crystal	space group	case	method	remark	result
ScNiPdIn	F-43m	-	DFT-HSE06	-	N(E) within ~0.2 eV of EF 0.423 states/eV per atom; mean carrier speed at the Fermi energy 7.464 10⁵ m/s; shear modulus (VRH average) 47.09 GPa; Young's modulus (Voigt–Reuss–Hill average) 125.7 GPa; Poisson's ratio νH in the Hill approximation 0.335; polycrystalline longitudinal sound velocity 4.806 km s⁻¹
LiAgZnIn	F-43m	-	r²SCAN+SOC	-	E_form -0.16 eV/atom
Ti3Pt4	I4/mmm	-1.6% uniaxial strain along [100]	DFT-HSE06	without LO-TO splitting	highest-frequency Γ mode without LO–TO splitting 286 1/cm
InAl2Sn	Fm-3m	with the lattice vectors of InGa2Sn	DFT-PBEsol	doubtful	N(E) within ~0.2 eV of EF 0.448 states/eV per atom; mean carrier speed at the Fermi energy 12.03 10⁵ m/s
TiCoAl	I4mm	-1.5% axial strain in the [001] direction	HISS	-	volume 13.1 Å³ per atom
B19 TiAu	-	(001) in-plane biaxial strain of +1.5%	r²SCAN+rVV10	-	net magnetic moment μ 0.58 μB per atom
MgGa2Te4	P-42m	-	PBEsol+D3(BJ)-ATM	-	calculated minimum direct band gap 0.715 eV
AlNbO4	F-43m	-	DFT-r2SCAN	-	volume 23.6 Å³ per atom
Co2AlSi	Fm-3m	-	DFT-r2SCAN	without LO-TO splitting	highest-frequency Γ mode without LO–TO splitting 377 1/cm
CdZn3TeS3	Amm2	-	Stillinger-Weber (force field)	-	bulk elastic modulus 82 GPa
scheelite-type ScVO4	I41/a	+1.5% biaxial strain in the (001) plane, other dimensions held	DFT-r2SCAN	-	εs 25.1
Mg3PdAl3Ge2	P-62m	-	DFT-r2SCAN	-	electron-phonon resistivity at 300 K 13.0 μΩ·cm
Ru4Al3In9	P1	-	PET-OMAD-S (machine-learned potential)	-	E_form -0.20 eV/atom
Sc2PbTiO6	R3	-	AM05+U	-	mean electronic dielectric constant ε∞ 5.979; n∞ (orientational average) 2.445; linear birefringence (e-ray index minus o-ray index) -0.083
Mg2Zn2SeTe3	P-4m2	+0.75% [100]/[001] shear strain	DFT-PBEsol	without LO-TO splitting	highest-frequency Γ mode without LO–TO splitting 309 1/cm
L12 Ni3Si	-	-	MACE-MPA-0 (machine-learned potential)	-	volume 10.8 Å³ per atom